Simulation summary

* rhombohedral Ba₂Mg₁₇ in R-3m, No. 166: DFT-r2SCAN second-order elastic constant C11 64.2 GPa, second-order elastic constant C12 18.6 GPa, second-order elastic constant C13 13.7 GPa, second-order elastic constant C33 70.5 GPa, second-order elastic constant C44 20.4 GPa, second-order elastic constant C14 -1.0 GPa
* trigonal As₂BaO₈Zr in P-3, No. 147: DFT-r2SCAN second-order elastic constant C15 -0.9 GPa
* cubic Hf₂Mn in Fd-3m, No. 227: DFT-r2SCAN second-order elastic constant C11 181 GPa, second-order elastic constant C12 57.3 GPa, second-order elastic constant C44 61.0 GPa
* monoclinic BaMnSe₃ in C2/c, No. 15: r²SCAN+rVV10 second-order elastic constant C46 2.2 GPa
* trigonal AuRhSn₂ in P-3m1, No. 164: DFT-r2SCAN second-order elastic constant C11 153 GPa, second-order elastic constant C12 109 GPa, second-order elastic constant C13 77.8 GPa, second-order elastic constant C33 241 GPa, second-order elastic constant C44 50.6 GPa, second-order elastic constant C14 6.5 GPa
* Ti3As in I-4: DFT-r2SCAN second-order elastic constant C11 242 GPa, second-order elastic constant C12 105 GPa, second-order elastic constant C13 75.8 GPa, second-order elastic constant C33 265 GPa, second-order elastic constant C44 77.9 GPa, second-order elastic constant C66 78.3 GPa
* Hg2ZnO3 in Cmc21: DFT-r2SCAN second-order elastic constant C11 133 GPa, second-order elastic constant C12 124 GPa, second-order elastic constant C13 86.0 GPa, second-order elastic constant C22 155 GPa, second-order elastic constant C23 95.7 GPa, second-order elastic constant C33 118 GPa
* tetragonal BPt₂Rh₄Sc₂ in I4/mmm, No. 139: DFT-r2SCAN second-order elastic constant C11 358 GPa, second-order elastic constant C12 131 GPa, second-order elastic constant C13 162 GPa, second-order elastic constant C33 335 GPa, second-order elastic constant C44 95.5 GPa, second-order elastic constant C66 85.4 GPa
* cubic Ag₃AsSe₄ in P-43m, No. 215: r²SCAN+rVV10 second-order elastic constant C11 61.1 GPa, second-order elastic constant C12 51.3 GPa, second-order elastic constant C44 14.5 GPa
* rhombohedral AgAuBa₆Pd₂ in R3, No. 146: DFT-r2SCAN second-order elastic constant C15 -0.3 GPa
* RhPt3Si4 in Pm: DFT-r2SCAN second-order elastic constant C44 112 GPa, second-order elastic constant C55 110 GPa, second-order elastic constant C66 75.2 GPa, second-order elastic constant C15 1.3 GPa, second-order elastic constant C25 0.3 GPa, second-order elastic constant C35 0.5 GPa
* Ca2NiCu in P21/m: DFT-r2SCAN second-order elastic constant C46 0.3 GPa
* orthorhombic Ca₂IrP₂Pd in Pmc2₁, No. 26: DFT-r2SCAN second-order elastic constant C44 40.0 GPa, second-order elastic constant C55 38.1 GPa, second-order elastic constant C66 26.3 GPa
* monoclinic C₈H₁₁FeO₅ in P2₁/m, No. 11: r²SCAN+rVV10 second-order elastic constant C46 -5.0 GPa
* tetragonal GeSi₂Sr₅ in I4/mcm, No. 140: DFT-r2SCAN second-order elastic constant C11 65.6 GPa, second-order elastic constant C12 15.5 GPa, second-order elastic constant C13 21.9 GPa, second-order elastic constant C33 51.2 GPa, second-order elastic constant C44 23.9 GPa, second-order elastic constant C66 31.4 GPa
* cubic Ge₄Na₃Pt₄ in I-43m, No. 217: DFT-r2SCAN second-order elastic constant C11 133 GPa, second-order elastic constant C12 78.7 GPa, second-order elastic constant C44 31.8 GPa
* monoclinic CoMn₂Se₄ in C2/m, No. 12: DFT-r2SCAN second-order elastic constant C46 1.0 GPa
* orthorhombic Sc₄Se₃Zn in Cmmm, No. 65: DFT-r2SCAN second-order elastic constant C11 140 GPa, second-order elastic constant C12 30.7 GPa, second-order elastic constant C13 76.8 GPa, second-order elastic constant C22 167 GPa, second-order elastic constant C23 27.3 GPa, second-order elastic constant C33 142 GPa
* tetragonal AlGa₂YZn in I-4m2, No. 119: DFT-r2SCAN second-order elastic constant C11 146 GPa, second-order elastic constant C12 48.3 GPa, second-order elastic constant C13 59.3 GPa, second-order elastic constant C33 145 GPa, second-order elastic constant C44 30.1 GPa, second-order elastic constant C66 48.0 GPa
* monoclinic AgCrO₈S₂ in C2/m, No. 12: r²SCAN+U second-order elastic constant C11 104 GPa, second-order elastic constant C12 48.5 GPa, second-order elastic constant C13 27.9 GPa, second-order elastic constant C22 192 GPa, second-order elastic constant C23 49.9 GPa, second-order elastic constant C33 71.6 GPa
* Ba3NiRu2O9 in P-3m1: r²SCAN+U second-order elastic constant C11 271 GPa, second-order elastic constant C12 96.1 GPa, second-order elastic constant C13 87.5 GPa, second-order elastic constant C33 282 GPa, second-order elastic constant C44 77.5 GPa, second-order elastic constant C14 12.2 GPa
* AuPS2 in Pm: r²SCAN+rVV10 second-order elastic constant C44 11.1 GPa, second-order elastic constant C55 12.6 GPa, second-order elastic constant C66 5.1 GPa, second-order elastic constant C15 -8.2 GPa, second-order elastic constant C25 -1.2 GPa, second-order elastic constant C35 1.3 GPa
* Rh2IrGe4 in C2/m: DFT-r2SCAN second-order elastic constant C44 65.1 GPa, second-order elastic constant C55 71.7 GPa, second-order elastic constant C66 70.5 GPa, second-order elastic constant C15 -20.7 GPa, second-order elastic constant C25 -12.1 GPa, second-order elastic constant C35 33.6 GPa
* tetragonal BiFeO₄ in I4₁md, No. 109: r²SCAN+U second-order elastic constant C11 334 GPa, second-order elastic constant C12 11.4 GPa, second-order elastic constant C13 129 GPa, second-order elastic constant C33 351 GPa, second-order elastic constant C44 77.5 GPa, second-order elastic constant C66 29.4 GPa